DFT results

HSE06 run on CaMgMnN2 (P-3m1) finished: calculated band gap = 1.48 eV
r2SCAN run on ordered Ba1.5Sr0.5ScOsO6 (Pn-3m) finished: density = 7.21 g/cm³, energy above competing phases = 4 meV/atom, cohesive energy = 6.10 eV/atom